DFT results

ωB97M-V//ωB97X-D3(BJ) gives gaseous Zn(SiH3) (name: (silyl)zinc) a Zn 4s share of the orbital emptied by vertical ionization of 42 %, a Si 3p share of the orbital emptied by vertical ionization of 30 %, a Si 3s share of the orbital emptied by vertical ionization of 9 %, a share of the orbital emptied by vertical ionization that lies outside the free atoms' occupied shells of 16 % and a root-mean-square radius of the orbital emptied by vertical ionization of 2.1 Å.